Calculated properties

HSE06 run on monoclinic MgAgF4 (P21/c, #14), neutral silver monovacancy, calculated in a cell of 24 atoms finished: density of states within about 0.4 eV of the Fermi level = 0.124 states/eV per atom
LDA run on tetragonal Pt3Al (P4/mbm, #127) finished: density of states within about 0.4 eV of the Fermi level = 0.543 states/eV per atom